First-principles data

Within r2SCAN+rVV10, SiH3(NiPr2) adsorbed on the clean Mo(110) surface (coverage 0.89 per nm², intact) (remark: at best metastable, as a reacted form is lower in r2SCAN+rVV10) is found to have a shortest Si-Mo bond length between adsorbate and surface of 2.54 angstrom, a shortest N-Mo bond length between adsorbate and surface of 2.43 angstrom, a shortest H-Mo bond length between adsorbate and surface of 1.80 angstrom, a maximum adsorption-induced Si–H bond length change of 0.224 angstrom, a maximum adsorption-induced Si–N bond length change of 0.140 angstrom and a maximum adsorption-induced C–N bond length change of 0.044 angstrom.
Within RPBE on r2SCAN+rVV10 geometries, single Ir atom on freestanding 1H-MoS2 monolayer with two adjacent S column vacancies (four S atoms missing) (remark: not checked against measurements; assumes that the spin changes freely; leaving the opening costs more) is found to have a permeation barrier across the sheet, referenced to the lowest-energy site of 0.87 eV.
A Zn atom (bonded to 4 O; 2.52 Å from the defect) at interstitial H (charge +1; as a hydroxyl; nearest metals Zn at 2.5 Å, Zn at 2.5 Å, In at 2.8 Å, In at 2.9 Å and In at 3.1 Å) in amorphous oxide of In and Zn in the atomic ratio 1:1 was studied in r2SCAN (remark: not checked against measurements; a learned potential made the glass; without the cell's charged background, about 0.2 eV higher per unit of positive charge; with the core hole its sign may differ), where its initial-state Zn 1s core-level shift (CLS) from the mean Zn binding energy in the defect-free film equals 0.38 eV and its initial-state Zn 1s core-level binding energy shift relative to the same atom in the defect-free structure equals 0.14 eV.
Within r2SCAN+rVV10, Sn at the coherent interface of Cu(111) with two sheets of h-BN (substituting on the most open Cu site, one solute atom per 0.66 nm², matched at 1:1 surface cells, rotated by 0°, BN strained by 0.7% and 0.7%) (remark: not checked against measurements; an idealized interface, with no sites tried inside the BN) is found to have an E_seg vs. substitutional solute in bulk Cu (E_seg < 0: segregation favored) of -1.11 eV.
anatase TiO2 with 1 Ti replaced by Hf in a supercell of 8 formula units ((101) film at -2% biaxial strain, space group Cm, the ideal anatase cell's axes) was studied in PBEsol on r2SCAN+rVV10 geometries (remark: not checked against measurements), where its mean Born dynamical charge of titanium in the a direction equals 6.18 e, its bb component of the Born effective charge tensor averaged over Ti sites equals 6.64 e, its average Born effective charge of Ti along the c axis equals 5.47 e, its mean Born dynamical charge of hafnium in the a direction equals 5.68 e, its bb component of the Born effective charge tensor averaged over Hf sites equals 5.90 e and its average Born effective charge of Hf along the c axis equals 5.69 e.
Within LAK on r2SCAN geometries, an O atom (neighbours Ga at 1.91 Å (which has 5 O), In at 2.12 Å (6 O), In at 2.13 Å (5 O); 2.78 Å from the defect) at an O vacancy (charge 0; the missing O was bonded to 1 In and 2 Ga; nearest metals In at 1.5 Å, Ga at 1.8 Å, Ga at 2.5 Å, Ga at 3.4 Å and Ga at 3.7 Å) in amorphous In-Ga oxide (In:Ga = 1:5) (remark: such values missed their lab check; a learned potential made the glass) is found to have a ¹⁷O quadrupolar coupling constant C_Q of 2.88 MHz and an electric field gradient asymmetry parameter of 0.77.
the reaction N(CH3)2* + NH3* → HN(CH3)2* + NH2* on N-terminated ε-TaN(10-11) was studied in harmonic transition-state theory on r2SCAN+rVV10//rev-vdW-DF2 (remark: the same calculation in rev-vdW-DF2 missed its lab check on barriers), where its log10(kf/s⁻¹) at 200 °C, per site at unit coverages equals 0.9, its log10(kf/s⁻¹) at 300 °C, per site at unit coverages equals 2.9, its log10(kf/s⁻¹) at 400 °C, per site at unit coverages equals 4.2 and its log10 of the reverse rate constant in s⁻¹ at 300 °C, per site at unit coverages equals 0.6.
An O atom (bonded to 3 Ga; 3.21 Å from the defect) at an O vacancy (charge 0; the missing O was bonded to 3 Ga; nearest metals Ga at 1.5 Å, Ga at 1.6 Å, Ga at 2.5 Å, Ga at 3.3 Å and Ga at 3.3 Å) in Ga2O3 in the amorphous phase was studied in LAK on r2SCAN geometries (remark: such values missed their lab check; a learned potential made the glass), where its ¹⁷O quadrupolar coupling constant C_Q equals 3.69 MHz.
A Zn atom (neighbours O at 2.01, 2.01, 2.05 and 2.07 Å; H at 1.69 Å; nearest metal Ga at 2.86 Å; 1.69 Å from the defect) at interstitial H (charge 0; as H on metal; nearest metals Zn at 1.7 Å, Zn at 1.7 Å, Zn at 2.6 Å, Zn at 2.8 Å and Zn at 3.1 Å) in amorphous multicomponent oxide with In, Ga and Zn cations in a mole ratio of 2:1:3 was studied in r2SCAN (remark: a learned potential made the glass; the isotropic part lacks core polarization; this form is never the stable one in HSE06), where its isotropic part of the ⁶⁷Zn hyperfine interaction equals -31.6 MHz, its principal value of A(⁶⁷Zn) with the smallest magnitude equals -15.6 MHz, its ⁶⁷Zn HFC tensor principal value of intermediate magnitude equals -33.2 MHz and its principal ⁶⁷Zn HFCC (largest in magnitude) equals -46.0 MHz.
Within r2SCAN, an In atom (with a share of the trapped electrons; neighbours O at 2.18, 2.20, 2.26 and 2.36 Å; nearest metal Zn at 2.68 Å; 3.21 Å from the defect) at interstitial H (charge -1; as a hydroxyl; nearest metals Zn at 2.5 Å, Zn at 2.5 Å, Zn at 2.7 Å, In at 2.9 Å and Zn at 3.1 Å) in amorphous oxide of In and Zn in the atomic ratio 1:2 (remark: not checked against measurements; a learned potential made the glass; it may ionize in a larger cell; metals trap two of the electrons, and in HSE06 such forms are almost never as stable as charge +1; includes a lasting rearrangement of the glass; without the cell's charged background, about 0.2 eV higher per unit of positive charge; with the core hole its sign may differ) is found to have an initial-state In 1s core-level shift (CLS) from the mean In binding energy in the defect-free film of 0.35 eV and an initial-state In 1s core-level binding energy shift relative to the same atom in the defect-free structure of 0.16 eV.
Within ωB97X-D3(BJ), the gas-phase oxidative addition Rh(EtCp)(CO) + HCl → RhH(EtCp)Cl(CO) is found to have a ΔrS(298 K, 1 bar) of -157.0 J/(mol K) and a reaction zero-point energy change ΔE_ZPE of 12.9 kJ mol⁻¹.
Within HSE06, interstitial O in amorphous In-Ga oxide (In:Ga = 2:1) (at a site where it rests at charge 0 as a peroxide ion, with O bonded to Ga at 2.14 Å, In at 2.24 Å, In at 2.44 Å, and O bonded to Ga at 2.05 Å, In at 2.23 Å, In at 2.40 Å, In at 2.63 Å, Fermi level at the conduction band minimum, against ½O2) (remark: a learned potential made the glass; not checked against measurements, and a related check on crystals missed; one site in one model) is found to have a formation energy of the defect in the 0 charge state of 1.30 eV and a formation energy of the defect in the -2 charge state of -1.11 eV.
Pentakis(dimethylamido)tantalum adsorbed on a full inhibitor layer of (dimethylamino)trimethylsilane (bound by SiMe3(NMe2) + H* → SiC3H9* + C2H7N; 2.8 per nm²) on a-SiO2 (4.1 OH/nm²) (1.45 nm² cell) was studied in HSE06-D3(BJ)//r2SCAN+rVV10 (remark: not checked against measurements; one patch of a glass that a learned potential made; the slab has a lower form), where its energy of molecular adsorption, with negative values meaning bound equals -0.72 eV.
the gas-phase ion-pair formation e⁻ + RuMe4 → RuMe3⁺ + CH3⁻ + e⁻ was studied in B2GP-PLYP-D3(BJ)//ωB97X-D3(BJ) (remark: not checked against measurements), where its thermochemical threshold Eth(0 K) equals 10.08 eV.
Within r2SCAN-D4/SMD//B3LYP-D4 with no outer waters, the aqueous conversion of [Co(C2H4O7P2)(H2O)4]²⁻ (octahedral, quartet, ligand bound by 2 phosphoryl O, protonated at alcohol O) to [Co(C2H4O7P2)(H2O)3]²⁻ (trigonal bipyramidal, quartet, ligand bound by 2 phosphoryl O, protonated at alcohol O) (balanced by liquid water; ligand, in any protonation state: 1-hydroxyethane-1,1-diphosphonate) (remark: not checked against measurements) is found to have a standard Gibbs free energy change at 25 °C of 12.4 kJ mol⁻¹.
Within r2SCAN+rVV10, one Ar atom in amorphous SiO2 with one OH group to six Si (modelled as Si36O75H6) (at one cell's lowest site, centred 3.49 Å from the nearest atom of the undisturbed glass, closest contact Ar to O 3.49 Å, at rest) (remark: the glass is a bond-switching model) is found to have a q_Bader(Ar) of 0.00 e, a largest single-atom displacement of the glass network of 0.00 angstrom and a strain energy E_strain of the host glass of 0.00 eV.
La substituting for Ti in a Ti3AlC(001)/monoclinic HfO2(001)/Ti3AlC(001) stack (in the electrode's outer plane at interface 1, at a site bonded to 4 Al + 1 C + 1 O, 7.5×10¹³ per cm²) was studied in LAK (remark: one site in one model; only its sign was checked against measurements), where its ΔΦB,n (> 0 when the effective work function increases) equals 0.11 eV.
the isolated neutral Pd–Te diatomic system (lowest electronic state found, head-on collision, by centre-of-mass energy) was studied in scalar-relativistic r2SCAN (remark: not checked against measurements), where its distance of closest approach r0 at E = 1000 eV equals 0.718 angstrom and its distance of closest approach r0 at E = 3000 eV equals 0.519 angstrom.
Within RPBE//r2SCAN+rVV10, the reaction GeCl2(g) + H* → GeHCl2* (insertion in a surface bond) at a surface Ge atom next to Si on H-covered Si(001)-2×1 (2.36 nm² cell) (remark: not checked against measurements) is found to have an intrinsic activation energy (adsorbed state to transition state) of 1.06 eV, an ETS relative to the separated reactants of 1.32 eV, an Ea,rev of 1.65 eV and an overall Ea (max. rise from any state to a later state) of 1.32 eV.
Within LAK on r2SCAN geometries, an O atom (bonded to 3 In and 2 Zn; 3.85 Å from the defect) at interstitial H (charge +1; as a hydroxyl; nearest metals Zn at 2.3 Å, In at 2.6 Å, In at 2.7 Å, In at 2.8 Å and In at 2.8 Å) in amorphous oxide of In and Zn in the atomic ratio 2:1 (remark: such values missed their lab check; a learned potential made the glass) is found to have a ¹⁷O quadrupolar coupling constant C_Q of 1.97 MHz.
Within r2SCAN+rVV10, the reaction Hf* + F* + SiI4(g) → HfI* + SiFI3(g) at a top Hf atom (originally bonded to 5 F and 1 O) on am-HfO2 with 6.7 F per nm² of surface (1.19 nm² cell) (remark: not checked against measurements; one patch of a glass that a learned potential made; the surface is metastable, as it has a lower form) is found to have a reaction energy of ligand uptake of -0.28 eV.
Within HSE06, a Hf atom (bonded to 7 O at 2.03 to 2.28 Å; 6.4 Å into the orthorhombic HfO2 from the interface) in a stack of orthorhombic HfO2(100) on amorphous Al2O3 (remark: one small model of the interface) is found to have a ground-state intrinsic atomic orbital charge q_IAO of Hf of 1.56 e.
Within r2SCAN-D4/SMD//B3LYP-D4, the aqueous reaction H3PO4 + H4O7Si4 (SMILES O[Si]12O[SiH]3O[SiH](O[SiH](O3)O1)O2) → H2O + H5O10PSi4 (SMILES O=P(O)(O)O[Si]12O[SiH]3O[SiH](O[SiH](O3)O1)O2) (undissociated molecules at 1 mol/L in pure water, no explicit solvent) (remark: checked against only a few measurements) is found to have a free energy of reaction ΔGr (T = 25 °C) of 18.6 kJ mol⁻¹.
Within PBEsol (partly with r2SCAN force constants) + T-matrix and Boltzmann transport, a substitutional Zn impurity at the Ga site (ZnGa) in gallium(III) antimonide (GaSb) (charge -1, no free-carrier scattering, 1e20 defects/cm³) (remark: the same calculation in r2SCAN missed its lab check on dopants that give free carriers; the host's gap nearly or wholly closes in this functional) is found to have an average phonon-defect scattering rate at 0.5 THz due to the mass difference only of 9.1e-05 ns⁻¹, an average phonon-defect scattering rate at 1 THz due to the mass difference only of 0.0025 ns⁻¹, an average phonon-defect scattering rate at 1.5 THz due to the mass difference only of 0.056 ns⁻¹, an average phonon-defect scattering rate at 2 THz due to the mass difference only of 0.073 ns⁻¹ and an average phonon-defect scattering rate at 3 THz due to the mass difference only of 0.011 ns⁻¹.